When orthorhombic zirconium nickel boride ZrNi₅B₂ in Immm is calculated with HISS, the density of states within about 0.2 eV of the Fermi level is 0.253 states/eV per atom.
We ran HSEsol on tetragonal intermetallic Sc₂Au₃Ag in P4mm and found that its density of states within about 0.2 eV of the Fermi level is 0.283 states/eV per atom.
We ran MS1 on a (100)-oriented surface of tetragonal lanthanum hafnium arsenide La₄HfAs₅ in I4 (slab thickness = 9.4 Å) and found that its density of states within about 0.2 eV of the Fermi level is 0.372 states/eV per atom.
We ran DFT (r2SCAN) on a (100)-oriented surface of tetragonal intermetallic In₈Al in I4/mmm (slab thickness = 15.2 Å) (remark: doubtful) and found that its density of states within about 0.2 eV of the Fermi level is 0.455 states/eV per atom.
When a (11-20)-oriented surface of hexagonal yttrium gold silicide YAuSi in P6₃mc (slab thickness = 8.5 Å) is calculated with optB88-vdW (remark: doubtful), the density of states within about 0.2 eV of the Fermi level is 0.296 states/eV per atom.
We ran DFT-LDA on the (100) surface of CaNiCN in P4/nmm (6.8 Å film) (remark: doubtful: the average over energy may be far from the value at the Fermi level itself, and can even change the other way) and found that its density of states within about 0.2 eV of the Fermi level is 0.414 states/eV per atom.
We ran DFT-LDA on a (11-20)-oriented surface of rhombohedral lanthanum nickel copper oxide La₂NiCuO₆ in R-3 (slab thickness = 8.2 Å) and found that its density of states within about 0.2 eV of the Fermi level is 0.454 states/eV per atom.
We ran DFT (r2SCAN) on a (110)-oriented surface of tetragonal intermetallic TiTaWAl in P4mm (slab thickness = 11.5 Å) and found that its density of states within about 0.2 eV of the Fermi level is 0.698 states/eV per atom.
When the (100) surface of TaCoNi2 in I-4m2 (9.1 Å film) is calculated with DFT (r2SCAN), the density of states within about 0.2 eV of the Fermi level is 0.974 states/eV per atom.
We ran N12-SX on a (100)-oriented surface of tetragonal lanthanum iridium platinum silicide LaIrPtSi₂ in P4/nmm (slab thickness = 4.2 Å) and found that its density of states within about 0.2 eV of the Fermi level is 0.567 states/eV per atom.
We ran r2SCAN+D4 on tetragonal intermetallic AuCu₄ in I4/mmm and found that its density of states within about 0.2 eV of the Fermi level is 0.283 states/eV per atom.
We ran DFT (PBEsol) on the (001) surface of PtCuZn3 in C2/c (8.7 Å film) (remark: doubtful) and found that its density of states within about 0.2 eV of the Fermi level is 0.355 states/eV per atom.
We ran DFT (r2SCAN) on a (10-10)-oriented surface of hexagonal zirconium chromium germanide ZrCrGe in P-62m (slab thickness = 5.8 Å) and found that its density of states within about 0.2 eV of the Fermi level is 0.512 states/eV per atom, its spin polarisation near the Fermi level is 15.76 % and its largest spin moment on one atom is 3.468 μB.
We ran hybrid DFT (HSE06) on a (110)-oriented surface of orthorhombic platinum antimonide Pt₃Sb₂ in Ibam (slab thickness = 16.7 Å) and found that its density of states within about 0.2 eV of the Fermi level is 0.305 states/eV per atom.
When a (110) thin film of intermetallic Ta₈Zn (with a thickness of about 14 Å) is calculated with DFT (r2SCAN), the density of states within about 0.2 eV of the Fermi level is 0.908 states/eV per atom.
We ran hybrid DFT (HSE06) on the (100) surface of Ta2PtPd4 in C2/m (4.4 Å film) (remark: doubtful) and found that its density of states within about 0.2 eV of the Fermi level is 0.324 states/eV per atom.
We ran hybrid DFT (HSE06) on a (101)-oriented surface of tetragonal intermetallic SrNi₄Sn₂ in I4/mcm (slab thickness = 13.7 Å) and found that its density of states within about 0.2 eV of the Fermi level is 0.415 states/eV per atom.
We ran MVS on La2BiTe in R-3m and found that its density of states within about 0.2 eV of the Fermi level is 0.462 states/eV per atom and its mean Fermi velocity is 5.784 10⁵ m/s.
We ran DFT (PBEsol) on the (001) surface of MgIrGe in P4/nmm (12.3 Å film) and found that its density of states within about 0.2 eV of the Fermi level is 0.434 states/eV per atom.
We ran DFT (PBEsol) on the (110) surface of TiRhCoZn in F-43m (4.2 Å film) and found that its density of states within about 0.2 eV of the Fermi level is 0.676 states/eV per atom.
We ran DFT (r2SCAN) on a (100) thin film of titanium nickel silicide TiNiSi₂ (about 11 Å thick, orientation given in the ordered crystal's axes, with tantalum in place of the outermost titanium) and found that its density of states within about 0.2 eV of the Fermi level is 0.601 states/eV per atom.
When a (110)-oriented surface of monoclinic intermetallic TiV₅ in C2/m (slab thickness = 3.6 Å) is calculated with r2SCAN+rVV10, the density of states within about 0.2 eV of the Fermi level is 1.744 states/eV per atom.
We ran DFT (r2SCAN) on a (100)-oriented surface of tetragonal intermetallic Mn₂Fe₅Co in I4mm (slab thickness = 9.8 Å) and found that its density of states within about 0.2 eV of the Fermi level is 0.817 states/eV per atom, its spin polarisation near the Fermi level is -55.52 % and its largest spin moment on one atom is 3.932 μB.
We ran rev-vdW-DF2 on a (001) thin film of intermetallic TaSn (with a thickness of about 11 Å) and found that its density of states within about 0.2 eV of the Fermi level is 0.484 states/eV per atom.
When a (110) thin film of intermetallic PdSn (approx. thickness 10 Å, Si instead of the outermost Sn) is calculated with hybrid DFT (HSE06), the density of states within about 0.2 eV of the Fermi level is 0.265 states/eV per atom.
When a (101)-oriented surface of tetragonal barium nickel oxide Ba₃Ni₂O₆ in I4/mmm (slab thickness = 3.8 Å) is calculated with BEEF-vdW, the density of states within about 0.2 eV of the Fermi level is 0.471 states/eV per atom, the spin polarisation near the Fermi level is 31.60 % and the largest spin moment on one atom is 0.766 μB.
When a (101)-oriented surface of tetragonal intermetallic MoPt₃Cu₂ in P4/mmm (slab thickness = 10.7 Å) is calculated with r2SCAN+SOC, the density of states within about 0.2 eV of the Fermi level is 0.680 states/eV per atom.
When rhombohedral intermetallic TiCuAl₂ in R-3m is calculated with DFT (r2SCAN), the density of states within about 0.2 eV of the Fermi level is 0.741 states/eV per atom.
When the (001) surface of WMo2O6 in P42/mnm (16.2 Å film) is calculated with DFT (r2SCAN), the density of states within about 0.2 eV of the Fermi level is 0.176 states/eV per atom.
When orthorhombic LaMn₂SiN in Cmcm is calculated with hybrid DFT (HSE06) (remark: not the ground state), the density of states within about 0.2 eV of the Fermi level is 0.289 states/eV per atom, the spin polarisation near the Fermi level is 10.20 % and the largest spin moment on one atom is 3.023 μB.
When tetragonal intermetallic PtAu in P4/nmm is calculated with BEEF-vdW, the density of states within about 0.2 eV of the Fermi level is 0.925 states/eV per atom and the mean Fermi velocity is 3.958 10⁵ m/s.
We ran DFT (r2SCAN) on a (0001)-oriented surface of D024 TiPt₃ (slab thickness = 6.7 Å) and found that its density of states within about 0.2 eV of the Fermi level is 0.651 states/eV per atom.